When GaSn3 (Fm-3m) (on the lattice of GaPb3) is calculated with PBE, the ⟨d_NN⟩ is 3.365 Å and the avg. NN distance at the Sn site (8 neighbors) is 3.365 Å.